Simulation summary

alpha-quartz SiO₂, (Fᵢ–Zr_Si) defect complex, charge 0, spin 1/2, about C1 symmetry, nucleus: Si with 4 O at 1.60 to 1.62 Å, 4.58 Å from the atom with the most spin
functional: r2SCAN on HSE06 geometries
Voronoi spin population of the atom: -0.001 electrons

monoclinic HfO₂, Lu_Hf center, charge 0, spin 1/2, about C1 symmetry, nucleus: Lu with 7 O at 2.14 to 2.33 Å, part of the defect, 2.25 Å from the atom with the most spin
functional: DD-PBE0 on HSE06 geometries
remark: a lower, rearranged state exists
Voronoi spin population of the atom: -0.002 electrons

4H-SiC (P63mc), As on Si's site next to Ti on Si's site, 4H polytype, charge 0, spin 1/2, on the hexagonal site of Si and the quasi-cubic site of Si, about Cs symmetry, nucleus: Si with 4 C at 1.84 to 1.91 Å, 3.0 Å from the atom with the most spin
functional: r2SCAN on HSE06 geometries
Voronoi spin population of the atom: 0.010 electrons

hexagonal La₂O₃, Sc_La center, charge -1, spin 1/2, about Cs symmetry, nucleus: Sc with 4 O at 2.00 to 2.02 Å, part of the defect, 3.52 Å from the atom with the most spin
functional: r2SCAN on HSE06 geometries
remark: the cell is far too small for this state
Voronoi spin population of the atom: 0.013 electrons